DFT results

L12 PtCu$_{3}$ was studied in PBEsol (remark: without LO-TO splitting), where its highest optical phonon frequency at Γ equals 240 cm-1.